compound; symmetry; theory; remark; ΔH_mix relative to ZnGa₂O₄ (Fd3̄m) and ZnAl₂O₄ (Fd3̄m) [meV per atom]
GaAl₃Zn₂O₈; R3̄m; HSE12s; doubtful: it includes the strain energy of another functional's geometry; 5.950